First-principles data

| Formula | Space group | System | Functional | Result |
|---|---|---|---|---|
| orthorhombic Y2Cu5Al5 | Pmmm | - | r2SCAN | volumetric mass density 5.44 g/cc; energy above the lowest-energy combination of other phases -17 meV per atom; energy of cohesion 4.29 eV/atom; N(E_F) 0.27 per eV per atom |
| tetragonal SrGe3 | I4/mmm | - | r2SCAN+rVV10 | volume 22.4 Å³/atom |
| Th3Sn2N2 | C2/m | - | r2SCAN+rVV10 | formation energy per atom -1.37 eV/atom |
| FePtSb4 | P21/c | (21-1) surface | r2SCAN | work function 4.61 eV |